DFT (r2SCAN) predicts that a (01-12) slab of TiFeOs2Al2 [P-3m1, no. 164] has a surface energy per unit area of 2.45 J/m^2.
r²SCAN+rVV10 predicts that a (10-17) slab of TlScO2 [R-3m, no. 166] (remark: may be polar) has a surface energy per unit area of 0.83 J/m^2.
DFT (r2SCAN) predicts that the (100) surface of antiperovskite Ca3SnO [Pm-3m] has a surface energy per unit area of 1.09 J/m^2.
DFT (r2SCAN) predicts that a (213) slab of Ru2TaSn [I4/mmm, no. 139] has a surface energy per unit area of 1.90 J/m^2.
DFT (r2SCAN) gives a (111) slab of ThPd6Sn [Fm-3m, no. 225] a surface energy per unit area of 1.25 J/m^2.
r²SCAN+rVV10 gives a (301) slab of Li3NbSe4 [Pna21, no. 33] (remark: may be polar) a surface energy per unit area of 0.37 J/m^2.
DFT (r2SCAN) predicts that a (0001) slab of MgRh2Pb2 [P-3m1, no. 164] has a surface energy per unit area of 0.59 J/m^2.
DFT (r2SCAN) predicts that a (11-22) slab of Ti2TaO2N [P3121, no. 152] has a surface energy per unit area of 2.30 J/m^2.
DFT (PBEsol) gives a (210) slab of KBa7Sc4Nb4O24 [P-43m, no. 215] a surface energy per unit area of 1.25 J/m^2.
DFT (r2SCAN) predicts that a (102) slab of Cs2PdAuI5 [P4/mmm, no. 123] (another cut) (remark: perhaps lowered by a distortion) has a surface energy per unit area of 0.06 J/m^2.
DFT (r2SCAN) predicts that a (11-20) slab of Al2TeO6 [P321, no. 150] has a surface energy per unit area of 1.36 J/m^2.
DFT (r2SCAN) predicts that a (100) slab of Zr3Ta2Ga3C [Cmcm, no. 63] has a surface energy per unit area of 1.90 J/m^2.
r²SCAN+rVV10 gives the (101) surface of Cs6TlPb5Br18 [P-1] a surface energy per unit area of 0.23 J/m^2.
DFT (r2SCAN) gives a (023) slab of HfTa2N4 [Cmcm, no. 63] a surface energy per unit area of 1.42 J/m^2.
DFT (r2SCAN) predicts that a (101) slab of Li2BeSiSe4 [I-4, no. 82] has a surface energy per unit area of 0.46 J/m^2.
DFT (r2SCAN) gives a (331) slab of Co2ZrAl [Fm-3m, no. 225] a surface energy per unit area of 2.43 J/m^2.
DFT (r2SCAN) gives a (210) slab of Ca6HfO8 [Fm-3m, no. 225] a surface energy per unit area of 1.34 J/m^2.
r²SCAN+rVV10 predicts that a (01-13) slab of In8Te [P-3m1, no. 164] has a surface energy per unit area of 0.45 J/m^2.
r²SCAN+D4 predicts that the (001) surface of BPO4NH3 [P1] (remark: may be polar) has a surface energy per unit area of 0.73 J/m^2.
DFT (r2SCAN) gives a (011) slab of YAg4SnSb2Te8 [C2/m, no. 12] a surface energy per unit area of 0.28 J/m^2.
DFT (r2SCAN) gives a (130) slab of Hf3GaN [Cmcm, no. 63] a surface energy per unit area of 1.88 J/m^2.
DFT (r2SCAN) gives the (011) surface of ReZn5Al [Immm] a surface energy per unit area of 1.12 J/m^2.
r²SCAN+rVV10 predicts that the (10-1) surface of In3BiTe [P21/m] has a surface energy per unit area of 0.34 J/m^2.
DFT (r2SCAN) gives the (31-5) surface of Ca10As2S7 [C2/m] a surface energy per unit area of 0.58 J/m^2.
DFT (r2SCAN) predicts that the (111) surface of La8Ta7SiO31F [P1] has a surface energy per unit area of 1.07 J/m^2.
DFT (r2SCAN) predicts that a (100) slab of Li3MgCd2Te3Br3 [Pmn21, no. 31] has a surface energy per unit area of 0.21 J/m^2.
DFT (r2SCAN) predicts that a (21-30) slab of Cd4Te3Se [P63mc, no. 186] has a surface energy per unit area of 0.25 J/m^2.
DFT (r2SCAN) predicts that a (001) slab of Ni3PdAu2 [C2/m, no. 12] has a surface energy per unit area of 0.94 J/m^2.
r²SCAN+rVV10 gives a (10-10) slab of CsXe34I [P-6m2, no. 187] a surface energy per unit area of 0.09 J/m^2.
DFT (r2SCAN) gives a (20-21) slab of RuIr2Zn9 [P63/mmc, no. 194] a surface energy per unit area of 1.28 J/m^2.
r²SCAN+rVV10 gives a (110) slab of AgBe2AlTe4 [I-42m, no. 121] a surface energy per unit area of 0.48 J/m^2.
r²SCAN+rVV10 predicts that a (001) slab of Pr2Os3 [Immm, no. 71] has a surface energy per unit area of 1.15 J/m^2.